Simulation summary

When In2PAs(11-20) [R-3m] (d_slab = 5.9 Å) is calculated with GGA-PBEsol, the surface energy is 0.82 J/m2.